Simulation summary

crystal & space group & system & theory & remark & substitution energy [eV] \\
\hline
chalcopyrite CuGaTe2 & I-42d & Bi substituting for Ga, 1 in 8 & r²SCAN+SOC & doubtful: it includes the strain energy of another functional's geometry & 1.70 \\
TiMoSi & Pnma, no. 62 & rhenium incorporated on the molybdenum sublattice, 1 of 8 replaced & MACE-MPA-0 (machine-learned potential) & - & 0.00 \\
L12 Fe$_3$Ga & Pm$\bar{3}$m, no. 221 & cobalt incorporated on the gallium sublattice, 1 of 8 replaced & PBEsol & - & 1.40 \\
Sr$_3$In$_{11}$ & C2/m, no. 12 & lanthanum incorporated on the strontium sublattice (12-fold site), 1 of 6 replaced & HSE06 & - & -0.37 \\